[LDA] Ba2CaSiO (C2/m) (remark: doubtful: it includes the strain energy of another functional's geometry): energy of mixing from Ca3SiO and Ba3SiO in the Imma structure = 69.60 meV/atom